DFT results

Crystal; Space group; System; Method; Remark; Result
monoclinic NiIrGeSi; Pm; (001) in-plane biaxial strain of -2.25%; DFT (PBEsol); -; "longest Ge–neighbour distance in the first coordination sphere 2.737 Å; lattice strain perpendicular to the (001) planes 2.543 %"
tetragonal Al2InSb3; I-4m2; same cell size and shape as GaAl2Sb3; DFT (PBEsol); -; lowest q = 0 optical phonon frequency ν_opt (minus sign if imaginary) 38.33 cm-1
cubic Fe3O4; -; (001) in-plane biaxial strain of -0.8%; DFT (PBE); doubtful: the average over energy may be far from the value at the Fermi level itself, and can even change the other way; spin polarization around the Fermi energy -68.79 %
tetragonal BeLiP; P4/nmm; (001) in-plane biaxial strain of +0.5%; GW (G₀W₀@LDA); -; calculated E_g 2.1 eV